First-principles data

| Formula | Case | Functional | Remark | Result |
|---|---|---|---|---|
| gaseous ZrHCl3 | name: trichlorohydridozirconium | ωB97M-V//ωB97X-D3(BJ) | not checked against measurements | first vertical ionization energy 11.57 eV; first adiabatic ionization energy (cation relaxes to a rearranged structure) 9.84 eV; vertical first electron affinity 1.05 eV; adiabatic electron affinity (AEA) 1.54 eV; anion VDE 2.02 eV |
| gaseous LaBr | name: lanthanum monobromide | ωB97M-V//ωB97X-D3(BJ) | a ground state's spin is unsure; spin-contaminated; not a one-electron transition, so may not be a spectrum's first strong band | first vertical ionization energy 5.63 eV |